Computed values

When the IrO⁺ + F + 2e⁻ channel in electron ionization of gaseous IrOF is calculated with CCSD(T)//ωB97X-D3(BJ) (remark: not checked against measurements; some of this molecule's thresholds have a large triples correction), the thermochemical threshold at 0 K is 14.78 eV.

When one Kr atom in amorphous HfO2 (at one cell's lowest site, centred 0.35 Å from the nearest atom of the undisturbed glass, closest contact Kr to O 2.79 Å) is calculated with r²SCAN+rVV10 (remark: not checked against measurements; a learned potential made the glass; bonds of the glass change), the ΔE_sol (free gas → dissolved state, negative if exothermic) is 2.59 eV and the E_sol(with ZPE) − E_sol(without ZPE) is 0.02 eV.

We ran r²SCAN-D4//ωB97X-D3(BJ) on gaseous Zr(NH2)3 (name: triamidozirconium) (remark: not checked against measurements) and found that its ionization energy without geometry relaxation is 5.80 eV, its adiabatic ionization potential is 5.75 eV, its EA (adiabatic) is -0.01 eV and its vertical detachment energy (VDE) of the anion is 0.18 eV.

When β-Ga2O3 (C2/m) with Al on 1.67% of the Ga sites (6.3×10²⁰ cm⁻³) (periodic array of neutral dopants, site beside 6 O, at the undoped r2SCAN lattice, site symmetry m, no spin-orbit coupling) is calculated with TASK on r²SCAN geometries (remark: not checked against measurements; another form is close in energy, and other methods may prefer it), the valence-band shift ΔEv relative to the undoped crystal, aligned at the host cores is 0.007 eV, the Bloch character retained by the valence band edge is 100 %, the Al contribution to the valence band maximum is 0.0 %, the shift of the conduction band minimum on doping, referenced to the host atomic cores is 0.017 eV, the spectral weight retained by the conduction band edge is 100 % and the projection of the CBM state onto Al is 0.3 %.

We ran LAK on r²SCAN geometries on an O atom (neighbours Ga at 1.85 Å (which has 4 O), Ga at 1.89 Å (5 O), Zn at 1.97 Å (4 O); H at 2.25 Å; 2.25 Å from the defect) at interstitial H (charge 0; as H on metal; nearest metals Zn at 1.8 Å, Zn at 2.3 Å, Zn at 2.4 Å, Ga at 2.7 Å and Ga at 2.8 Å) in amorphous Ga-Zn-O with Ga:Zn = 1:2 (remark: a learned potential made the glass; the structure isn't a minimum in HSE06; this form is never the stable one in HSE06) and found that its isotropic hyperfine interaction constant of the ¹⁷O nucleus is -36.8 MHz, its smallest-magnitude ¹⁷O A-tensor principal component is -21.8 MHz, its principal ¹⁷O hyperfine coupling constant of intermediate magnitude is -22.2 MHz and its largest-magnitude principal component of the oxygen-17 hyperfine interaction is -66.4 MHz.

When a Ni-on-Ga substitution in GaAl7N8 (gallium aluminum nitride) in Cm (ordered phase of the alloy) is calculated with r²SCAN with HSE06 band edges (remark: this method missed its lab check on levels), the zero-phonon transition energy for electron capture by the q = 0 defect is 2.62 eV, the Franck–Condon relaxation energy on electron trapping by the 0 charge state is 0.57 eV, the average phonon energy ⟨ħω⟩ for electron trapping at a defect of charge 0 is 87 meV, the lower bound on the electron–phonon coupling strength (Huang–Rhys S) for electron capture at defect charge 0 is 6.6, the classical ΔEb for nonradiative electron capture at charge 0 is 1.83 eV and the luminescence band width at 300 K for capture of an electron by the defect with charge 0 is 0.55 eV.

We ran RPBE//r²SCAN+rVV10 on the etch step (*CH2)2(*O)SiF + H(g) → (*CH2)(*O)SiF• + *CH3 (H• breaking the Si-C back bond, from the C side; CH2 in place of two of the site's O neighbours) on hydroxylated α-cristobalite SiO2(101) surface with a single-silanol density of 4.9 OH/nm² (cell area 1.63 nm²) (remark: not checked against measurements) and found that its adsorption energy before reaction (negative if bound) is 0.08 eV.

When a Ga-on-Si substitution paired with a Si vacancy in zinc-blende SiGe in F-43m (chemically ordered alloy, total spin moment of 0 μ_B in the +1 charge state and 1 μ_B in the 0 charge state) is calculated with HISS (remark: the same atoms are lower as another defect; this method missed its lab check), the charge-state transition level (+/0) referenced to the VBM is 0.27 eV and the charge-state transition level (+/0) under the CBM is 1.08 eV.

When a Be-on-C substitution in 4H-SiC (at the k site of C, total magnetic moment 3 μ_B for q = +1 and 2 μ_B for q = 0) is calculated with HISS (remark: one charge is never the lowest (negative U); the same atoms are lower as another defect; the spin is unsure; such values missed their lab check), the vertical emission energy for radiative electron capture at charge state +1 is 1.74 eV, the vertical optical ionization energy, electron to the conduction band, initial charge state 0 is 2.75 eV, the vertical emission energy for radiative capture of a hole by the defect in charge state 0 is 0.93 eV and the vertical excitation energy from the VBM to the defect level, initial charge state +1 is 1.94 eV.

We ran HSE06 on r²SCAN geometries on an O atom (bonded to 1 In, 1 Ga and 1 Zn; 1.70 Å from the defect) at interstitial H (charge +1; as a hydroxyl; nearest metals Ga at 2.5 Å, Zn at 2.5 Å, Zn at 2.7 Å, Ga at 2.7 Å and Ga at 2.8 Å) in amorphous InGaZnO4 (remark: such values missed their lab check; a learned potential made the glass; includes a lasting rearrangement of the glass) and found that its C_Q (e²qQ/h) of ¹⁷O is 2.94 MHz.

We ran HSE06 ΔSCF on an O atom (bonded to 3 Ga at 1.78 to 1.94 Å; 2.9 Å from the defect's centre; 1.3 Å into the β-Ga2O3 from the interface) at an O vacancy with added F (charge +1; 1.1 Å into the β-Ga2O3 from the interface) in a stack of amorphous Al2O3 on β-Ga2O3(-201) (remark: atoms' shifts narrowly missed their lab check; one small model of the interface; the glass has partly ordered) and found that its O 1s core-level shift relative to the same atom in the defect-free structure is 0.58 eV.

When C at an interstitial site in sellaite (MgF2) is calculated with r²SCAN (remark: the guest may have taken a host atom's site), the nearest-neighbour C–Mg distance, charge state -3 is 2.10 Å.

We ran RPBE//r²SCAN+rVV10 on the ligand transfer F* + Hacac → acac* + HF, which hands acac to a top Al atom (originally bonded to 3 O and 3 F) on fluorinated α-Al2O3(0001) with 15.3×10¹⁴ F/cm² (cell area 1.37 nm²) (remark: not checked against measurements; a surface atom is also pulled from its site; the product has a lower form) and found that its reaction energy from the separated reactants to the separated products is 2.31 eV and its E_des of the gaseous product is 0.31 eV.

We ran ωB97X-D3(BJ) on the bimolecular gas-phase addition step NH3 + MoOCl4 → Mo(NH2)(OH)Cl4 and found that its Hirshfeld charge on Mo in the product is 0.80 e.

We ran CCSD(T)//ωB97X-D3(BJ) on the gas-phase ion-pair formation e⁻ + GaH2(SMe) → GaH(SMe)⁺ + H⁻ + e⁻ (remark: not checked against measurements) and found that its thermochemical threshold at 0 K is 9.55 eV.

We ran r²SCAN on the superlattice extrinsic stacking fault on (111) in Ir3Ta in Pm-3m (with a shift of 1/3[-1-12] on each of two neighbouring planes) (remark: rough) and found that its normal displacement across the fault (positive for expansion) is -0.03 Å.

We ran harmonic transition-state theory on optB88-vdW//rev-vdW-DF2 on decomposition of adsorbed Zn(C2H5)2F to adsorbed Zn(C2H5)F and adsorbed C2H5 on the W(110) surface (remark: the same calculation in rev-vdW-DF2 missed its lab check on barriers; an adsorbate has partly split) and found that its log₁₀ of the forward rate constant kf (s⁻¹) at 200 °C is 12.7, its log₁₀ of the forward rate constant kf (s⁻¹) at 300 °C is 12.8, its log₁₀ of the forward rate constant kf (s⁻¹) at 400 °C is 12.9 and its log10 of the reverse rate coefficient in s⁻¹ per surface site at 300 °C, for unit coverages of the reacting species is 6.3.

We ran HSE06 on a Ga vacancy in zinc-blende GaAs (charge 0, spin 3/2, about C3v symmetry, nucleus: As with 4 Ga at 2.45 to 2.47 Å, 6.9 Å from the atom with the most spin, mean of 6 alike) (remark: the isotropic part lacks core polarization; in a test radical the isotropic part was over 25% off the all-electron value) and found that its ⁷⁵As isotropic hyperfine coupling constant a_iso is 5.02 MHz and its axial component T of the As-75 hyperfine tensor (A∥ = a_iso + 2T) is 5.97 MHz.

When YIr3B2 (yttrium iridium boride) in P6/mmm (r2SCAN lattice parameters and atomic positions) is calculated with r²SCAN + SOC + Boltzmann transport with a constant relaxation time (remark: the same calculation in r2SCAN missed its lab check on Hall coefficients for a constant mean free path; so anisotropic that a polycrystal's value can lie far from the mean), the weak-field ordinary Hall coefficient at 295 K with the magnetic field along the a axis is 4.09 ×10⁻¹⁰ m³/C, the ordinary Hall resistivity per unit field ρH/B at 295 K for weak B along c (negative for electron-like conduction) is -0.185 ×10⁻¹⁰ m³/C and the directionally averaged low-field Hall coefficient R0 at T = 295 K is 2.67 ×10⁻¹⁰ m³/C.

When an O atom (bonded to 3 In; 3.81 Å from the defect) at interstitial H (charge -1; as H on metal; nearest metals In at 1.8 Å, Zn at 1.9 Å, In at 2.7 Å, Zn at 2.8 Å and Zn at 3.6 Å) in In-Ga-Zn oxide (amorphous, 5:1:3 metal atomic ratio) is calculated with r²SCAN (remark: such values missed their lab check; a learned potential made the glass; usually not the lowest form at this charge), the C_Q (e²qQ/h) of ¹⁷O is 4.94 MHz and the EFG asymmetry parameter η is 0.23.

When Ge_Ga point defect in suspended monolayer GaS is calculated with rev-vdW-DF2, the favored charge state with the Fermi energy at the gap centre is 1 e.

We ran r²SCAN on an O atom (bonded to 3 In and 1 Zn; 3.34 Å from the defect) at an O vacancy holding one H (charge +1; as H on metal; the missing O was bonded to 3 In and 1 Ga; nearest metals In at 2.2 Å, In at 2.3 Å, Zn at 2.8 Å, In at 2.8 Å and Ga at 3.3 Å) in amorphous In-Ga-Zn oxide (In:Ga:Zn = 4:1:1) (remark: such values missed their lab check; a learned potential made the glass; the sign means little, as η is near 1) and found that its C_Q (e²qQ/h) of ¹⁷O is 1.83 MHz and its EFG asymmetry parameter η is 0.99.

When the reaction Mo(MeCp)(CO)2(NO) → O* + C8H7MoNO2* (Mo(MeCp)(CO)2(NO) = dicarbonyl(methylcyclopentadienyl)(nitrosyl)molybdenum) at a full inhibitor layer of acetic acid (bound by AcOH → C2H3O* + O* + ½ H2; 3.9 per nm²) on clean Mo(110) surface (10 Pa gas pressure, 1.54 nm² cell) is calculated with transition-state theory on rev-vdW-DF2//r²SCAN+rVV10 (remark: not checked against measurements; from a constrained structure, not a true saddle; with estimated vibrations), the log10 of the site-normalised net rate (s⁻¹) at 150 °C, parallel reactions not considered is 4.2, the log10 of the site-normalised net rate (s⁻¹) at 250 °C, parallel reactions not considered is 4.2 and the log10 of the site-normalised net rate (s⁻¹) at 350 °C, parallel reactions not considered is 4.1.

We ran r²SCAN on r²SCAN+rVV10 geometries on a freestanding (101)-oriented tetragonal Hf0.5Zr0.5O2 (P42/nmc) thin film with a thickness of 5 cation layers (indexing cell: 3.6 × 3.6 × 5.2 Å, cation order: alternating Hf/Zr planes, NH3 coverage: 3 per 45 Å² cell on each face) (remark: not checked against measurements; it may have no barrier to the lower form; only metastable) and found that its surface energy (mean of both faces, relative to the crystal and free NH3 at 0 K) is 0.35 J/m^2, its formation energy relative to monoclinic P21/c bulk and gas-phase NH3 at 0 K is 214.0 meV per cation and its reaction energy per NH3 taken up by the bare film (negative if exothermic) is -0.864 eV.

We ran LDA on r²SCAN+rVV10 geometries on an unsupported 3-cation-layer (111) slab cleaved from ferroelectric o-ZrO2 (Pca21) (polarization along c, fluorine substituted for oxygen 2:1 on both surfaces, 4 O replaced per surface per 46 Å² cell) (remark: not checked against measurements) and found that its polymorph energy of the bulk from which the slab was cut, measured from the monoclinic (P21/c) bulk is 40.1 meV per cation.

When the loss of one I atom from adsorbed SiI(CH3)3 to the Cu(111) surface, leaving Si(CH3)3* and I* is calculated with RPBE//rev-vdW-DF2 (remark: not checked against measurements), the energy change of the surface reaction, each species adsorbed on its own is -0.23 eV.

When the gas-phase dissociative electron attachment e⁻ + RuMeCl → RuMe + Cl⁻ is calculated with ωB97M-V//ωB97X-D3(BJ) (remark: not checked against measurements; a ground state's spin is unsure), the thermochemical threshold at 0 K is 0.07 eV.

We ran a collision-limit estimate on r²SCAN-D4//PBE0-D3(BJ) on the gas-phase reaction RhCp(CO)(py) → RhCp(CO) + pyridine (py: pyridine) (remark: not checked against measurements; the program warned about an electronic state; a ground state's spin is unsure) and found that its log10(k∞,max/s⁻¹) at 200 °C is 1.3, its log10(k∞,max/s⁻¹) at 300 °C is 4.4 and its log10(k∞,max/s⁻¹) at 400 °C is 6.5.

We ran r²SCAN on the Co-doped (10-11)[1-210] symmetric tilt grain boundary in hcp Ru (Ru-site substitution, solute areal density 1.52 nm⁻²) and found that its shortest Co–Ru interatomic distance is 2.49 Å, its Bader charge on the cobalt solute is 0.15 e and its Δδn (normal expansion, relative to clean GB) is -0.03 Å.

We ran harmonic transition-state theory on r²SCAN+rVV10//rev-vdW-DF2 on the reaction CF3C(O)2CHC(CF3)O* → hfac* + O* on Rh(111) (hfac: hexafluoroacetylacetonate) (remark: the same calculation in rev-vdW-DF2 missed its lab check on barriers; the slab's lower magnetic state isn't used) and found that its log₁₀ of the forward rate constant kf (s⁻¹) at 200 °C is 9.7, its log₁₀ of the forward rate constant kf (s⁻¹) at 300 °C is 10.3, its log₁₀ of the forward rate constant kf (s⁻¹) at 400 °C is 10.6 and its log10 of the reverse rate coefficient in s⁻¹ per surface site at 300 °C, for unit coverages of the reacting species is 2.2.

When polar orthorhombic (Pca21) Hf0.5Zr0.5O2 with Y on 6.25% of the cation sites, compensating vacancies on 1.56% of the O sites and uncompensated vacancies on 3.12% of the O sites (stress-free, one quasi-random Hf15Zr15Y2O61 cell) is calculated with LDA (remark: not checked against measurements), the arithmetic mean of the Voigt and Reuss bulk moduli is 215 GPa and the polycrystalline shear modulus in the Hill approximation is 99 GPa.

We ran PBEsol with a finer k-mesh on r²SCAN+rVV10 geometries on a slab of Pca2_1 Hf0.5Zr0.5O2(001) in contact on both sides with the Si face of short-circuited MoSi2(001) electrodes (8 cation planes thick, ordered alloy, tetragonal MoSi2 strained to fit the film, abrupt single-domain model, polarization counted from cubic fluorite) (remark: the same calculation in HSE06 missed its lab check) and found that its electron barrier Φe at the interface with negative bound polarization charge is 1.29 eV, its electron SBH at the interface on the head side of the polarization vector is 1.94 eV, its p-type SBH (polarization away from the interface) is 2.77 eV and its hole barrier Φh at the interface with positive bound polarization charge is 2.13 eV.